Simulation summary

Compound  Space group  System  experimental value  Method  Remark  Result
SnGe  No. 2  Sn-site Al (site 2 of 3), 1 out of 12  -  HSEsol  -  density of states within about 0.4 eV of the Fermi level 0.159 states/eV per atom
Ir<sub>5</sub>Ge<sub>7</sub>  No. 107  -  -  SCAN+rVV10  -  density of states within about 0.4 eV of the Fermi level 0.376 states/eV per atom
Ta2WMoSe8  P3m1  -  -  r²SCAN+SOC  -  density of states within about 0.4 eV of the Fermi level 0.326 states/eV per atom
Al<sub>9</sub>Ag<sub>2</sub>Ca<sub>3</sub>  No. 12  -  -  r2SCAN  -  density of states within about 0.4 eV of the Fermi level 0.238 states/eV per atom
RhIr<sub>2</sub>W  No. 38  -  -  HSE06  -  density of states within about 0.4 eV of the Fermi level 0.483 states/eV per atom
WCa<sub>3</sub>N<sub>3</sub>  No. 176  N-site P, 1 out of 12  -  MS-B86bl  -  density of states within about 0.4 eV of the Fermi level 0.380 states/eV per atom
SnZr<sub>3</sub>N  No. 63  N-site O, 1 out of 6  -  WC  -  density of states within about 0.4 eV of the Fermi level 0.521 states/eV per atom
PdAl  P213  -  -  r2SCAN  -  density of states within about 0.4 eV of the Fermi level 0.273 states/eV per atom
La3Pt2NiIn3  P31m  neutral In interstitial, 27-atom cell  -  PBEsol  doubtful: the average over energy may be far from the value at the Fermi level itself, and can even change the other way  density of states within about 0.4 eV of the Fermi level 0.570 states/eV per atom
Ga<sub>3</sub>Ba<sub>2</sub>Ge  No. 191  -  -  r²SCAN+D3(BJ)  -  density of states within about 0.4 eV of the Fermi level 0.419 states/eV per atom
W2TiMoSe8  Cm  Ta substituting for W (site 2 of 2), 1 in 4  -  rVV10  -  density of states within about 0.4 eV of the Fermi level 0.518 states/eV per atom
AlNi<sub>4</sub>Y<sub>2</sub>Si<sub>3</sub>  No. 21  Si-site Bi (4-fold site), 1 out of 9  -  HISS  -  density of states within about 0.4 eV of the Fermi level 0.373 states/eV per atom
Ga<sub>5</sub>IrZr<sub>3</sub>  No. 157  neutral antisite Ir on the Zr sublattice, supercell size: 27 atoms  -  PBEsol  -  density of states within about 0.4 eV of the Fermi level 0.446 states/eV per atom
NiScNO  No. 47  neutral Sc-site vacancy, supercell size: 32 atoms  -  PBEsol  -  density of states within about 0.4 eV of the Fermi level 0.468 states/eV per atom; net spin moment of the cell 0.000 μB; largest spin moment on one atom 1.065 μB
Ti2MoPd  Fm-3m  neutral Pd-on-Ti antisite, 32-atom cell  -  r2SCAN  -  density of states within about 0.4 eV of the Fermi level 0.646 states/eV per atom
Heusler Co<sub>2</sub>MnGe  -  -  ordered moment 3.61 μB (for Mn, spin moment, neutron scattering)  HSE12  -  density of states within about 0.4 eV of the Fermi level 0.390 states/eV per atom; spin polarisation near the Fermi level -49.74 %; largest spin moment on one atom 4.122 μB
NiPd<sub>2</sub>Pt<sub>2</sub>Co<sub>3</sub>  No. 115  Pd-site In, 1 out of 8  -  PBEsol  -  density of states within about 0.4 eV of the Fermi level 1.238 states/eV per atom; spin polarisation near the Fermi level -60.00 %; net spin moment of the cell 29.72 μB; largest spin moment on one atom 1.910 μB
GaPtSc  No. 187  Sc-site Mg, 1 out of 12  -  r2SCAN  -  density of states within about 0.4 eV of the Fermi level 0.534 states/eV per atom
L10 CoPt  P4/mmm  Sc substituting for Co, 1 in 16  -  MS-B86bl  -  density of states within about 0.4 eV of the Fermi level 0.758 states/eV per atom; spin polarisation near the Fermi level -48.15 %; net spin moment of the cell 34.02 μB; largest spin moment on one atom 2.087 μB
CuMgSTe  No. 9  -  -  LDA  -  density of states within about 0.4 eV of the Fermi level 0.288 states/eV per atom
Al4Ti3C6  R-3m  neutral Al-on-Ti antisite (site 1 of 2), 52-atom cell  -  HSEsol  -  density of states within about 0.4 eV of the Fermi level 0.123 states/eV per atom
Al<sub>3</sub>Pd<sub>2</sub>La  No. 191  neutral Al-site vacancy, supercell size: 36 atoms  -  PBEsol  -  density of states within about 0.4 eV of the Fermi level 0.510 states/eV per atom
GaIr<sub>2</sub>Sr<sub>2</sub>Ge  No. 99  Ge-site Zn, 1 out of 4  -  LDA  -  density of states within about 0.4 eV of the Fermi level 0.425 states/eV per atom
Ir3Ni5Si8  Cm  -  -  r2SCAN  -  density of states within about 0.4 eV of the Fermi level 0.214 states/eV per atom